Simulation summary

Task: estimate the LAK on r2SCAN geometries result for an O atom (bonded to 2 In and 1 Ga; 3.21 Å from the defect) at interstitial H (charge -1; as a hydroxyl; nearest metals Ga at 2.5 Å, Zn at 2.5 Å, In at 2.6 Å, In at 2.6 Å and Zn at 3.3 Å) in a-InGaZnO4 (cooling rate 3 K/ps) (remark: such values missed their lab check; a learned potential made the glass; it may ionize in a larger cell; metals trap two of the electrons, and in HSE06 such forms are almost never as stable as charge +1).
Answer: C_Q(¹⁷O) 3.97 MHz